compound	space group	system	functional	remark	result
NiSi	Pnma	indium atoms randomly occupying silicon lattice sites, 24% of Si sites, equivalent to 12.0 per 100 total lattice sites	GGA-PBEsol	a cell changed shape, which a film might not allow	electronic density of states at the Fermi energy, N(E$_F$) 0.25 states/(eV atom)
Ta$_2$N	P-3m1	free-standing [10-10] NW (diameter 0.62 nm), 12 atoms per unit cell, composition Ta$_8$N$_4$	PBEsol + non-self-consistent spin-orbit coupling on rescaled r2SCAN geometries	run without spin, though it may be magnetic	electronic density of states at the Fermi energy, N(E$_F$) 1.25 states/(eV atom)
Ta	Im-3m	tin atoms randomly occupying tantalum lattice sites, 12.0 defects per 100 lattice sites	GGA-PBEsol	-	electronic density of states at the Fermi energy, N(E$_F$) 0.96 states/(eV atom)
Ti	P6$_3$/mmc	free-standing [0001] NW (diameter 1.07 nm), 24 atoms per period	RPBE on rescaled r2SCAN geometries	functionals differ widely on its moments	electronic density of states at the Fermi energy, N(E$_F$) 1.03 states/(eV atom)
Ir	Fm-3m	molybdenum atoms randomly occupying iridium lattice sites, 2.9 defects per 100 lattice sites	LDA on PBEsol geometries	-	electronic density of states at the Fermi energy, N(E$_F$) 0.87 states/(eV atom)
HfSi$_2$	Cmcm	unsupported (001) film with a thickness of 0.55 nm, made, thickness of 3 atomic planes	r2SCAN meta-GGA	-	electronic density of states at the Fermi energy, N(E$_F$) 0.478 states/(eV atom)
CoSi$_2$	Fm-3m	free-standing [110] NW (diameter 1.94 nm), 89 atoms per unit cell, composition Co$_{30}$Si$_{59}$	RPBE on rescaled r2SCAN geometries	-	electronic density of states at the Fermi energy, N(E$_F$) 0.550 states/(eV atom)
a-W$_{45}$Si$_{30}$C$_{25}$	-	rapidly cooled from the liquid state	r2SCAN on PBEsol geometries	some light atoms bonded to each other; not fully relaxed; a learned potential made the glass	Fermi-level density of states 0.36 states/(eV atom)
Pd$_2$Al$_3$	P-3m1	free-standing [10-10] NW (diameter 0.64 nm), 15 atoms per unit cell, composition Al$_9$Pd$_6$	RPBE on rescaled r2SCAN geometries	partly reconstructed from the ideal cut	electronic density of states at the Fermi energy, N(E$_F$) 0.555 states/(eV atom)
Cu3Al	Pmmn	free-standing 0.64 nm diameter [001] nanowire, with the a axis shorter than b, 12 atoms per repeat, as Al3Cu9	RPBE on rescaled r2SCAN geometries	partly reconstructed from the ideal cut	electronic density of states at the Fermi energy, N(E$_F$) 0.589 states/(eV atom)
HfN	Fm-3m	unsupported (100) film with a thickness of 2.93 nm, made, thickness of 13 atomic planes	RPBE on rescaled r2SCAN geometries	-	electronic density of states at the Fermi energy, N(E$_F$) 0.311 states/(eV atom)
MoP	P-6m2	free-standing 1.13 nm thick (11-20) film, 7 atomic layers, with 5.6 Cl atoms/nm² adsorbed in an ordered layer on the top face	r2SCAN meta-GGA	magnetic here, unlike the bulk, perhaps spuriously; functionals differ widely on its moments	N(E$_F$) per atom of the conductor 0.426 states/(eV atom)
TiSi$_2$	Fddd	unsupported (111) film with a thickness of 0.87 nm, made, axes labelled so that a is shortest and c longest, 14-layer slab, both surfaces Si-terminated, cut plane 0.28 Å above the next Si layer, 4.4 H atoms/nm² in an ordered overlayer on the upper surface	r2SCAN meta-GGA	-	N(E$_F$) per atom of the conductor 0.379 states/(eV atom)
Al$_2$Sc	Fd-3m	unsupported (110) film with a thickness of 0.62 nm, made, 5-layer slab, Al-terminated on both sides	r2SCAN meta-GGA	magnetic here, unlike the bulk, perhaps spuriously; functionals differ widely on its moments	electronic density of states at the Fermi energy, N(E$_F$) 0.649 states/(eV atom)
Os$_2$Al$_3$	I4/mmm	unsupported (110) film with a thickness of 0.66 nm, made, thickness of 3 atomic planes	r2SCAN meta-GGA	-	electronic density of states at the Fermi energy, N(E$_F$) 0.744 states/(eV atom)
CuAl$_2$	I4/mcm	unsupported (110) film with a thickness of 3.11 nm, made, atomic layers: 29, termination: Al on both faces, as-cut spacing to next Al layer: 1.35 Å, adsorbate: ordered F on top face, coverage: 4.9 atoms/nm²	PBEsol on rescaled r2SCAN geometries	-	N(E$_F$) per atom of the conductor 0.318 states/(eV atom)
Cu	Fm-3m	niobium atoms randomly occupying copper lattice sites, 5.8 defects per 100 lattice sites	GGA-PBEsol	-	electronic density of states at the Fermi energy, N(E$_F$) 0.41 states/(eV atom)
NiAl	Pm-3m	boron atoms randomly occupying aluminum lattice sites, 24% of Al sites, equivalent to 11.8 per 100 total lattice sites	GGA-PBEsol	the lattice partly rebuilt itself on relaxing; not fully relaxed	electronic density of states at the Fermi energy, N(E$_F$) 0.36 states/(eV atom)
ScAl	Pm-3m	unsupported (110) film with a thickness of 4.06 nm, made, thickness of 17 atomic planes	r2SCAN meta-GGA	-	electronic density of states at the Fermi energy, N(E$_F$) 0.405 states/(eV atom)
Zr2Si	I4/mcm	randomly placed Zr atoms on Si sites, 6.2 per 100 lattice sites, or 19% of the Si sites	GGA-PBEsol	-	electronic density of states at the Fermi energy, N(E$_F$) 0.69 states/(eV atom)
Al3Ti	I4/mmm	randomly placed interstitial C atoms, D022 structure, 6.2 per 100 lattice sites	GGA-PBEsol	-	electronic density of states at the Fermi energy, N(E$_F$) 0.34 states/(eV atom)
TiN	Fm-3m	fluorine atoms randomly occupying nitrogen lattice sites, 6% of N sites, equivalent to 2.9 per 100 total lattice sites	r2SCAN on PBEsol geometries	-	electronic density of states at the Fermi energy, N(E$_F$) 0.40 states/(eV atom)
Pt$_2$Al$_3$	P-3m1	free-standing [0001] NW (diameter 0.62 nm), 10 atoms per unit cell, composition Al$_6$Pt$_4$	PBEsol on rescaled r2SCAN geometries	-	broadened density of states at the Fermi level (E$_F$ in the band gap) 0.0383 states/(eV atom)
RuAl	Pm-3m	randomly placed Ar atoms on Ru sites, 2.8 per 100 lattice sites, or 6% of the Ru sites	GGA-PBEsol	-	electronic density of states at the Fermi energy, N(E$_F$) 0.75 states/(eV atom)
TaAs	I4$_1$md	unsupported (001) film with a thickness of 1.17 nm, made, 8 atomic layers thick, inequivalent surfaces, Ta-terminated top covered by an ordered hydrogen overlayer at 8.4 atoms nm⁻²	RPBE on rescaled r2SCAN geometries	-	N(E$_F$) per atom of the conductor 0.483 states/(eV atom)
OsAl	Pm-3m	free-standing [111] NW (diameter 0.81 nm), 20 atoms per unit cell, composition Al$_{10}$Os$_{10}$	PBEsol on rescaled r2SCAN geometries	partly reconstructed from the ideal cut; functionals differ widely on its moments	electronic density of states at the Fermi energy, N(E$_F$) 0.749 states/(eV atom)
Ru	P6$_3$/mmc	rhenium atoms randomly occupying ruthenium lattice sites, 25.0 defects per 100 lattice sites	r2SCAN on PBEsol geometries	-	electronic density of states at the Fermi energy, N(E$_F$) 0.75 states/(eV atom)
ZrSi$_2$	Cmcm	unsupported (001) film with a thickness of 1.1 nm, made, thickness of 6 atomic planes	PBEsol on rescaled r2SCAN geometries	-	electronic density of states at the Fermi energy, N(E$_F$) 0.244 states/(eV atom)
Al	Fm-3m	tantalum atoms randomly occupying aluminum lattice sites, 5.8 defects per 100 lattice sites	LDA on PBEsol geometries	-	electronic density of states at the Fermi energy, N(E$_F$) 0.41 states/(eV atom)
Rh	Fm-3m	tantalum atoms randomly occupying rhodium lattice sites, 5.8 defects per 100 lattice sites	LDA on PBEsol geometries	-	electronic density of states at the Fermi energy, N(E$_F$) 1.2 states/(eV atom)
TaN	Fm-3m	free-standing 0.99 nm diameter [100] nanowire, 32 atoms per repeat, as Ta16N16	PBEsol + non-self-consistent spin-orbit coupling on rescaled r2SCAN geometries	functionals differ widely on its moments	electronic density of states at the Fermi energy, N(E$_F$) 0.709 states/(eV atom)
W	Im-3m	randomly placed Cl atoms on W sites, 3.0 per 100 lattice sites	LDA on PBEsol geometries	-	electronic density of states at the Fermi energy, N(E$_F$) 0.44 states/(eV atom)